Hg$_2$Zn$_8$SeS$_5$Te$_4$ [R3m, no. 160] was studied in PET-OMAD-S (machine-learned potential), where its incompressibility equals 57 GPa.
Within GGA-PBEsol, a (11$\bar{2}$0) slab of TiWCN [P3m1, no. 156] (7.2 Å slab) (remark: doubtful: it includes the strain energy of another functional's geometry) is found to have a surface energy per unit area of 3.47 J m⁻².
Al substituting for Si (site 2 of 4) in SiO2 [P1] (1 in 8) was studied in GGA-PBEsol, where its substitution energy E$_{sub}$ equals 2.64 eV.
Within GGA-PBEsol, Nb$_3$WC$_4$ [Pm$\bar{3}$m, no. 221] is found to have a lattice parameter a of 4.418 Å.
Within GGA-PBEsol, AlB3N4 [Cm] is found to have a mixing enthalpy with respect to P63mc BN and P63mc AlN of 290.4 meV atom⁻¹.
Te substituting for As in In2AlP2As [P3m1] (1 in 4) was studied in SevenNet-0+D3(BJ) (machine-learned potential), where its substitution energy E$_{sub}$ equals 0.19 eV.
A (11$\bar{2}$0) slab of ordered Sn$_{0.5}$Si$_{0.5}$C [R3m, no. 160] (10.0 Å slab) was studied in PET-OMat-S (machine-learned potential), where its surface energy per unit area equals 1.75 J m⁻².
Within GGA-PBEsol, oxygen at the fluorine position in CrF$_2$ (chromium difluoride) [P2$_1$/c, no. 14] (6.25% O doping, -1.2% biaxial strain in the (100) plane) is found to have a total magnetic moment per cell of 31 μ_B and a largest atomic spin magnetic moment of 3.029 μ_B.
A (1 0 0) slab of LaCuOSe (lanthanum copper oxyselenide) [P4/nmm, no. 129] (6.0 Å slab) was studied in RPBE (remark: doubtful: it includes the strain energy of another functional's geometry), where its surface energy per unit area equals 0.72 J m⁻².
ZnSnO$_2$ [Cm, no. 8] was studied in GGA-PBE, where its volume equals 17.0 A^3/atom.
Mg2Cd2HgSSe4 [Pm] was studied in GGA-PBE (remark: doubtful: it includes the strain energy of another functional's geometry), where its formation energy per atom equals -0.80 eV/atom.
Bismuth at the silicon position (site 1 of 2) in ordered Sn$_{0.2}$Si$_{0.3}$Ge$_{0.5}$ [Cm, no. 8] (1 out of 9) was studied in r²SCAN, where its lattice parameter a equals 7.122 Å, its b lattice parameter equals 20.59 Å, its c-axis lattice parameter equals 4.147 Å, its ⟨d$_{NN}$⟩ (dopant site, 4-fold coordination) equals 2.741 Å and its relative change in mean atomic volume equals 3.714 %.
zinc-blende gallium antimonide was studied in GGA-PBEsol, where its lattice parameter a equals 6.111 Å, its ρ equals 5.572 g/cm^3, its mean distance to the closest neighbouring atom equals 2.646 Å and its shortest nearest-neighbor distance equals 2.646 Å. As measured, GaSb (F-43m) has a = 6.09 Å (single crystal, 300 K) and a density of 5.619 g/cm³ (single crystal, 293 K).
Within LDA, a two-dimensional (2D) nanosheet of HfZrVSe$_6$ [P3m1, no. 156] (2 monolayers) (remark: doubtful) is found to have a workfunction of 5.76 eV.
Within LDA, RbKSn$_2$O$_3$ [R$\bar{3}$m, no. 166] is found to have a formation energy per atom of -1.55 eV/atom.
Within r²SCAN, a (1 0 0) slab of IrNiSi$_2$ [Pmn2$_1$, no. 31] (3.5 Å slab) is found to have a workfunction of 4.63 eV.
Tin at the indium position in 3R-copper indium oxide (1 out of 7) was studied in r²SCAN, where its substitution energy E$_{sub}$ equals 1.06 eV.
ordered In$_{0.5}$Al$_{1.5}$O$_3$ [R3, no. 146] was studied in LDA (remark: doubtful: it includes the strain energy of another functional's geometry), where its formation energy per atom equals -2.94 eV/atom.
A (0 1 0) slab of SnGe$_2$N$_4$ [P2$_1$/m, no. 11] (8.0 Å slab) was studied in r²SCAN, where its surface energy per unit area equals 1.93 J m⁻².
A film with its surfaces parallel to the (0001) planes of Pt$_2$Ni (t$_{film}$ ≈ 13 Å, surface ∥ parent {111}_cubic, outermost Pt → Rh) was studied in GGA-PBEsol, where its workfunction equals 5.24 eV.
Within PW91, tantalum at the niobium position in delta′-niobium mononitride (25% Ta-doped) is found to have a near-Fermi-level density of states (DOS, window half-width ≈ 0.4 eV) of 0.203 states/eV per atom.
Within GGA-PBE, a (0 0 1) slab of Co$_2$GaAs [P2$_1$, no. 4] (14.2 Å slab) is found to have a workfunction of 4.49 eV.
AlGaPSb [Pm, no. 6] was studied in r²SCAN, where its volume equals 24.6 A^3/atom.
Within RPBE, a neutral titanium-on-antimony antisite in Ti$_4$InC$_2$Sb [P$\bar{6}$m2, no. 187] (32-atom supercell) is found to have a near-Fermi-level density of states (DOS, window half-width ≈ 0.4 eV) of 0.589 states/eV per atom.